ScZr₇ (P6̄m2), spin-orbit: if heavy by r²SCAN → phonon-limited resistivity at 300 K along the most conductive direction (r2SCAN, with any spin-orbit correction) 41.16 uOhm cm, r2SCAN electrical resistivity anisotropy ratio (max/min, including any SOC correction) 1.08, ρph(77 K) from Ziman's formula (r2SCAN, with any SOC correction) 7.28 uOhm cm, phonon-limited TCR at 300 K (r2SCAN, including any SOC correction) 0.355 % per K, electron transport relaxation time τtr at 300 K (Drude model, r2SCAN, incl. any SOC correction) 9.8 fs, Drude plasma frequency from r2SCAN, SOC-corrected where applicable 3.44 eV
Zn₂MoO₄(SO₃) (P2₁) by r²SCAN → net magnetic moment μ 0.0 μ_B/atom
CaAlGeH (P4/nmm) by r²SCAN → net magnetic moment μ 0.0 μ_B/atom
In₂AlAs₃ (Imm2) by r2SCAN+rVV10 → net magnetic moment μ 0.0 μ_B/atom
Ta₄Nb₄Re (I4/mmm) by Ziman's formula (on r2SCAN's electron-phonon coupling, with PBEsol's spin-orbit correction) → phonon-limited TCR at 300 K (r2SCAN, including any SOC correction) 0.358 % per K
Ni₃InGe₂ (P6/mmm), compare: mixture by LDA → DFT-LDA atomic volume 14.13 Å³/atom, LDA formation energy -0.350 eV/atom
EuCuTeF (P4/nmm) by r²SCAN → mean atomic volume 20 Å³/atom
V6O13 (Fmmm) by r²SCAN → intermediate-to-maximum principal plasma frequency ratio 0.29, planar-surface αs 69 %, T_vis (daylight, 10 nm thick film) 75 %, quasi-static Q_LSPR (−ε1/ε2) at 633 nm 0.00, reflectance R at λ = 633 nm 32 %, 633 nm reflectivity contrast between light polarizations 39 points